Computed values

DD-PBE0 gives amorphous InGaZnO4 with one O atom replaced by F (oxygen site, original nearest neighbors: Ga 1.92 Å, Zn 1.94 Å, Zn 1.99 Å, Zn 2.06 Å) (remark: a learned potential made the glass; not checked against measurements; one site in one model) a Fermi level, counted upwards from the conduction band minimum, at which the ion takes two electrons and parts into a neutral O vacancy and a distant ion (charge +1) of 0.28 eV.